DFT results

With WC, we obtain for CsKH2 (R3m, rhombohedral) an electron effective mass m* of 0.45 mₑ.